{"compound": "bare Cu(111) surface", "system": "reaction HfCp(NMe2)3 → Hf(C5H5)(NMe2)2* + NMe2* (HfCp(NMe2)3 = (cyclopentadienyl)tris(dimethylamido)hafnium) at a full inhibitor layer of 1-hexyne (bound by BuCCH → C6H9* + ½ H2; 6.1 per nm²), less one molecule per cell,, 1.48 nm² supercell, gas pressure 10 Pa", "method": "transition-state theory on rev-vdW-DF2//r²SCAN+rVV10", "remark": "not checked against measurements; a surface atom is drawn up, over an unknown barrier; from a constrained structure, not a true saddle; the final products' energy is unknown; with estimated vibrations", "log10 of the site-normalized net reaction rate in s⁻¹ at 150 °C, with competing channels neglected": -52.6, "log10 of the site-normalized net reaction rate in s⁻¹ at 250 °C, with competing channels neglected": -43.6, "log10 of the site-normalized net reaction rate in s⁻¹ at 350 °C, with competing channels neglected": -37.4}
{"compound": "amorphous SiO₂ with 4.1×10¹⁴ OH/cm²", "system": "reaction O-H* + Hf(MeCp)2Me(OMe) → O-Hf(MeCp)2(OMe)* + CH4 (Hf(MeCp)2Me(OMe) = methoxo(methyl)bis(methylcyclopentadienyl)hafnium) at a full inhibitor layer of butylphosphonic acid (bound by BuPO3H2 + OH* → PC4H10O3* + H2O; 3.4 per nm²), less one molecule per cell,, 1.45 nm² supercell, gas pressure 10 Pa", "method": "transition-state theory on HSE06-D3(BJ)//r²SCAN+rVV10", "remark": "not checked against measurements; a spectator ligand has slipped on or left its metal; one patch of a glass that a learned potential made; the slab has a lower form; with estimated vibrations", "log10 of the site-normalized net reaction rate in s⁻¹ at 150 °C, with competing channels neglected": -10.3, "log10 of the site-normalized net reaction rate in s⁻¹ at 250 °C, with competing channels neglected": -9.1, "log10 of the site-normalized net reaction rate in s⁻¹ at 350 °C, with competing channels neglected": -8.2}
{"compound": "AlN(0001) with a mixed 3:1 NH₂:NH₃ termination, one group on every top Al atom", "system": "reaction N-H* + HfCp2Cl2 → N-Hf(C5H5)Cl2* + CpH (with that N pulled off the surface, so that the unit has no bond to the surface; HfCp2Cl2 = dichlorobis(cyclopentadienyl)hafnium), 1.00 nm² supercell, gas pressure 10 Pa", "method": "transition-state theory on rev-vdW-DF2//r²SCAN+rVV10", "remark": "this method missed its lab check on sticking probabilities; a higher saddle may lie on the way; a lower path may exist; a product has no bond to the surface, and might desorb; the polar slab has an unscreened field; with estimated vibrations", "log10 of the site-normalized net reaction rate in s⁻¹ at 150 °C, with competing channels neglected": -26.8, "log10 of the site-normalized net reaction rate in s⁻¹ at 250 °C, with competing channels neglected": -21.9, "log10 of the site-normalized net reaction rate in s⁻¹ at 350 °C, with competing channels neglected": -18.6, "log10 of the site-normalized net reaction rate in s⁻¹ at 450 °C, with competing channels neglected": -16.2}
{"compound": "bare Ru(0001) surface", "system": "reaction [C2F3O2]* + HfCl4 → Cl* + [C2F3O2]HfCl3* at a full inhibitor layer of CF3COOH (bound by CF3COOH → C2O2F3* + ½ H2; 6.3 per nm²), less one molecule per cell,, 1.57 nm² supercell, gas pressure 10 Pa", "method": "transition-state theory on rev-vdW-DF2//r²SCAN+rVV10", "remark": "not checked against measurements; from a constrained structure, not a true saddle; the top may be a constrained point on the way into the layer; with estimated vibrations", "log10 of the site-normalized net reaction rate in s⁻¹ at 150 °C, with competing channels neglected": -12.9, "log10 of the site-normalized net reaction rate in s⁻¹ at 250 °C, with competing channels neglected": -10.5, "log10 of the site-normalized net reaction rate in s⁻¹ at 350 °C, with competing channels neglected": -9.3}
{"compound": "bare Co(0001)", "system": "reaction butanal → C4H7O* + H* (by C-H scission), 0.84 nm² cell, gas at 10 Pa", "method": "transition-state theory on rev-vdW-DF2//r²SCAN+rVV10", "remark": "this method missed its lab check on sticking probabilities; assumes that the H is carried off", "log10 of the site-normalized net reaction rate in s⁻¹ at 150 °C, with competing channels neglected": 4.5, "log10 of the site-normalized net reaction rate in s⁻¹ at 250 °C, with competing channels neglected": 4.4, "log10 of the site-normalized net reaction rate in s⁻¹ at 350 °C, with competing channels neglected": 4.4, "log10 of the site-normalized net reaction rate in s⁻¹ at 450 °C, with competing channels neglected": 4.3}
{"compound": "amorphous HfO₂ with 6.7×10¹⁴ OH/cm²", "system": "reaction O-[C4H12NSi]* + Ru(EtCp)2 → O-Ru(EtCp)* + [C4H12NSi]EtCp (Ru(EtCp)2 = bis(ethylcyclopentadienyl)ruthenium) at a full inhibitor layer of bis(dimethylamino)dimethylsilane (bound by SiMe2(NMe2)2 + H* → SiC4H12N* + C2H7N; 1.7 per nm²), 1.19 nm² supercell, gas pressure 10 Pa", "method": "transition-state theory on r²SCAN+rVV10", "remark": "not checked against measurements; from a constrained structure, not a true saddle; one patch of a glass that a learned potential made; the final products' energy is unknown; with estimated vibrations", "log10 of the site-normalized net reaction rate in s⁻¹ at 150 °C, with competing channels neglected": -56.2, "log10 of the site-normalized net reaction rate in s⁻¹ at 250 °C, with competing channels neglected": -45.8, "log10 of the site-normalized net reaction rate in s⁻¹ at 350 °C, with competing channels neglected": -38.7}
{"compound": "amorphous Si3N4 with 4.3 NH2 and 4.3 NH per nm²", "system": "reaction N-H* + BuCHCH2 → N-(BuCHCH2·H)* (BuCHCH2 = 1-hexene), 1.16 nm² cell, gas at 10 Pa", "method": "transition-state theory on r²SCAN+rVV10", "remark": "this method missed its lab check on sticking probabilities; its edge-sharing tetrahedra may be unusually reactive; one patch of a glass that a learned potential made; the slab has a lower form", "log10 of the site-normalized net reaction rate in s⁻¹ at 150 °C, with competing channels neglected": -18.5, "log10 of the site-normalized net reaction rate in s⁻¹ at 250 °C, with competing channels neglected": -15.4, "log10 of the site-normalized net reaction rate in s⁻¹ at 350 °C, with competing channels neglected": -13.3, "log10 of the site-normalized net reaction rate in s⁻¹ at 450 °C, with competing channels neglected": -11.7}
{"compound": "amorphous Al₂O₃ with 7.2×10¹⁴ OH/cm²", "system": "reaction O-H* + SiH2Cl2 → O-SiH2Cl* + HCl, 1.11 nm² supercell, gas pressure 10 Pa", "method": "transition-state theory on rev-vdW-DF2//r²SCAN+rVV10", "remark": "this method missed its lab check on sticking probabilities; includes a surface proton's move; one patch of a glass that a learned potential made; other bonds change too; the saddle covers only part of the step; the slab has a lower form", "log10 of the site-normalized net reaction rate in s⁻¹ at 150 °C, with competing channels neglected": 4.4, "log10 of the site-normalized net reaction rate in s⁻¹ at 250 °C, with competing channels neglected": 4.3, "log10 of the site-normalized net reaction rate in s⁻¹ at 350 °C, with competing channels neglected": 4.1, "log10 of the site-normalized net reaction rate in s⁻¹ at 450 °C, with competing channels neglected": 3.6}
{"compound": "disordered RuO2 layer on Ru(0001), with 3.8 OH per nm² (a model of ruthenium's native oxide)", "system": "reaction O-H* + Ru(tmm)(CO)3 → O-Ru(CO)3(tmm·H)* (Ru(tmm)(CO)3 = tricarbonyl(trimethylenemethane)ruthenium) at a full inhibitor layer of aniline (bound by aniline + OH* → C6H6N* + H2O; 3.8 per nm²), less one molecule per cell,, 1.57 nm² cell, gas at 10 Pa", "method": "transition-state theory on r²SCAN+rVV10", "remark": "not checked against measurements; one patch of a glass that a learned potential made; other bonds change too; the product can fall back, so it assumes a further step that takes 1 s; with estimated vibrations", "log10 of the site-normalized net reaction rate in s⁻¹ at 150 °C, with competing channels neglected": -10.3, "log10 of the site-normalized net reaction rate in s⁻¹ at 250 °C, with competing channels neglected": -11.0, "log10 of the site-normalized net reaction rate in s⁻¹ at 350 °C, with competing channels neglected": -11.5}
{"compound": "bare W(110) surface", "system": "reaction MoCl5 → MoCl4* + Cl* at a full inhibitor layer of thiophene (bound by thiophene → C4H4S*; 2.7 per nm²), less one molecule per cell,, 1.48 nm² supercell, gas pressure 10 Pa", "method": "transition-state theory on rev-vdW-DF2//r²SCAN+rVV10", "remark": "not checked against measurements; with estimated vibrations", "log10 of the site-normalized net reaction rate in s⁻¹ at 250 °C, with competing channels neglected": 4.1, "log10 of the site-normalized net reaction rate in s⁻¹ at 400 °C, with competing channels neglected": 4.1, "log10 of the site-normalized net reaction rate in s⁻¹ at 550 °C, with competing channels neglected": 4.0}
{"compound": "clean TiN(100)", "system": "reaction Ru(EtCp)2 → C14H17Ru* + H* (by C-H scission, on the surface's metal atoms; Ru(EtCp)2 = bis(ethylcyclopentadienyl)ruthenium) at a full inhibitor layer of hexanethiol (bound by HexSH → C6H13S* + ½ H2; 5.6 per nm²), less one molecule per cell,, 1.78 nm² supercell, gas pressure 10 Pa", "method": "transition-state theory on r²SCAN+rVV10", "remark": "not checked against measurements; from a constrained structure, not a true saddle; the final products' energy is unknown; with estimated vibrations", "log10 of the site-normalized net reaction rate in s⁻¹ at 150 °C, with competing channels neglected": -31.2, "log10 of the site-normalized net reaction rate in s⁻¹ at 250 °C, with competing channels neglected": -25.4, "log10 of the site-normalized net reaction rate in s⁻¹ at 350 °C, with competing channels neglected": -21.4}
{"compound": "amorphous WO₃, OH coverage 4.1 nm⁻² (native WOx model)", "system": "reaction O-H* + butanal → O-(butanal·H)*, 1.46 nm² supercell, gas pressure 10 Pa", "method": "transition-state theory on HSE06-D3(BJ)//r²SCAN+rVV10", "remark": "r2SCAN+rVV10 missed its lab check on sticking probabilities; one patch of a glass that a learned potential made; the product can fall back, so it assumes a further step that takes 1 s", "log10 of the site-normalized net reaction rate in s⁻¹ at 150 °C, with competing channels neglected": -6.2, "log10 of the site-normalized net reaction rate in s⁻¹ at 250 °C, with competing channels neglected": -7.8, "log10 of the site-normalized net reaction rate in s⁻¹ at 350 °C, with competing channels neglected": -8.9, "log10 of the site-normalized net reaction rate in s⁻¹ at 450 °C, with competing channels neglected": -9.7}
{"compound": "OH-terminated amorphous Ta₂O₅ (4.7 groups/nm²) with Mo(CO)₅* from Mo(CO)₆ adsorption (CO given off as the byproduct)", "system": "reaction Mo(CO)5* + H2 → Mo(CO)5(H2) (which leaves the surface), 1.27 nm² supercell, gas pressure 10 Pa", "method": "transition-state theory on HSE06-D3(BJ)//r²SCAN+rVV10", "remark": "not checked against measurements; one patch of a glass that a learned potential made; the slab has a lower form", "log10 of the site-normalized net reaction rate in s⁻¹ at 150 °C, with competing channels neglected": -3.6, "log10 of the site-normalized net reaction rate in s⁻¹ at 250 °C, with competing channels neglected": -1.6, "log10 of the site-normalized net reaction rate in s⁻¹ at 350 °C, with competing channels neglected": -0.5, "log10 of the site-normalized net reaction rate in s⁻¹ at 450 °C, with competing channels neglected": 0.3}
{"compound": "bare Mo(110)", "system": "reaction Ta(NMe2)5 → Ta(NMe2)4* + NMe2* (Ta(NMe2)5 = pentakis(dimethylamido)tantalum), 1.12 nm² cell, gas at 10 Pa", "method": "transition-state theory on r²SCAN+rVV10", "remark": "this method missed its lab check on sticking probabilities; the adsorbed molecule has a nearly broken bond; the saddle covers only part of the step; with estimated vibrations", "log10 of the site-normalized net reaction rate in s⁻¹ at 150 °C, with competing channels neglected": -1.7, "log10 of the site-normalized net reaction rate in s⁻¹ at 250 °C, with competing channels neglected": 1.1, "log10 of the site-normalized net reaction rate in s⁻¹ at 350 °C, with competing channels neglected": 3.0, "log10 of the site-normalized net reaction rate in s⁻¹ at 450 °C, with competing channels neglected": 3.8}
{"compound": "Si(100)-2×1:H, with a single H on every dimer atom", "system": "reaction Mo(MeCp)(CO)2(NO) → Mo(CO)2(NO)* + MeCp* (opening one of the surface's Si-Si bonds; Mo(MeCp)(CO)2(NO) = dicarbonyl(methylcyclopentadienyl)(nitrosyl)molybdenum), 1.18 nm² supercell, gas pressure 10 Pa", "method": "transition-state theory on ωB97M-V//r²SCAN+rVV10", "remark": "r2SCAN+rVV10 missed its lab check on sticking probabilities; a lower path may exist; the product can fall back, so it assumes a further step that takes 1 s; with estimated vibrations", "log10 of the site-normalized net reaction rate in s⁻¹ at 150 °C, with competing channels neglected": -35.3, "log10 of the site-normalized net reaction rate in s⁻¹ at 250 °C, with competing channels neglected": -31.3, "log10 of the site-normalized net reaction rate in s⁻¹ at 350 °C, with competing channels neglected": -28.5, "log10 of the site-normalized net reaction rate in s⁻¹ at 450 °C, with competing channels neglected": -26.5}
{"compound": "hydroxylated monoclinic ZrO₂(-111) with 4.5 bridging OH nm⁻²", "system": "reaction O-H* + Hf(NMe2)4 → O-Hf(NMe2)3* + HNMe2 (Hf(NMe2)4 = tetrakis(dimethylamido)hafnium) at a full inhibitor layer of butanethiol (bound by BuSH + OH* → C4H9S* + H2O; 3.0 per nm²), less one molecule per cell,, 1.33 nm² supercell, gas pressure 10 Pa", "method": "transition-state theory on HSE06-D3(BJ)//r²SCAN+rVV10", "remark": "not checked against measurements; an unconfirmed saddle; the separated products may be too high; with estimated vibrations", "log10 of the site-normalized net reaction rate in s⁻¹ at 150 °C, with competing channels neglected": 2.2, "log10 of the site-normalized net reaction rate in s⁻¹ at 250 °C, with competing channels neglected": 0.2, "log10 of the site-normalized net reaction rate in s⁻¹ at 350 °C, with competing channels neglected": -1.1}
{"compound": "amorphous TiO₂ with 4.1×10¹⁴ OH/cm²", "system": "reaction O-H* + Hf(MeCp)2Me(OMe) → O-Hf(MeCp)2(OMe)* + CH4 (Hf(MeCp)2Me(OMe) = methoxo(methyl)bis(methylcyclopentadienyl)hafnium), 1.46 nm² supercell, gas pressure 10 Pa", "method": "transition-state theory on ωB97M-V//r²SCAN+rVV10", "remark": "r2SCAN+rVV10 missed its lab check on sticking probabilities; one patch of a glass that a learned potential made", "log10 of the site-normalized net reaction rate in s⁻¹ at 150 °C, with competing channels neglected": 4.1, "log10 of the site-normalized net reaction rate in s⁻¹ at 250 °C, with competing channels neglected": 4.1, "log10 of the site-normalized net reaction rate in s⁻¹ at 350 °C, with competing channels neglected": 3.8, "log10 of the site-normalized net reaction rate in s⁻¹ at 450 °C, with competing channels neglected": 2.9}
{"compound": "bare C54-TiSi2(001)", "system": "reaction [C5H4N]* + Hf(NMe2)4 → NMe2* + [C5H4N]Hf(NMe2)3* (Hf(NMe2)4 = tetrakis(dimethylamido)hafnium) at a full inhibitor layer of pyridine (bound by pyridine → C5H4N* + H*; 3.8 per nm²), 1.57 nm² cell, gas at 10 Pa", "method": "transition-state theory on optB88-vdW//r²SCAN+rVV10", "remark": "not checked against measurements; from a constrained structure, not a true saddle; the final products' energy is unknown; the slab has a lower form; with estimated vibrations", "log10 of the site-normalized net reaction rate in s⁻¹ at 150 °C, with competing channels neglected": -38.9, "log10 of the site-normalized net reaction rate in s⁻¹ at 250 °C, with competing channels neglected": -32.8, "log10 of the site-normalized net reaction rate in s⁻¹ at 350 °C, with competing channels neglected": -28.7}
{"compound": "Cu native-oxide surrogate, Cu₂O(100) with 5.6 bridging OH per square nanometer", "system": "reaction O-H* + CoCp(CO)2 → O-Co(CO)2* + CpH (CoCp(CO)2 = dicarbonyl(cyclopentadienyl)cobalt), 1.43 nm² supercell, gas pressure 10 Pa", "method": "transition-state theory on r²SCAN+rVV10", "remark": "this method missed its lab check on sticking probabilities; a structure isn't fully relaxed; its electronic state is in doubt; with estimated vibrations", "log10 of the site-normalized net reaction rate in s⁻¹ at 150 °C, with competing channels neglected": -10.2, "log10 of the site-normalized net reaction rate in s⁻¹ at 250 °C, with competing channels neglected": -8.3, "log10 of the site-normalized net reaction rate in s⁻¹ at 350 °C, with competing channels neglected": -7.1, "log10 of the site-normalized net reaction rate in s⁻¹ at 450 °C, with competing channels neglected": -6.3}